Calculated properties

Crystal	Space group	Functional	net magnetic moment μ [μB per atom]
rhombohedral RbNa$_{4}$SnSb	R3m, No. 160	r²SCAN	0.0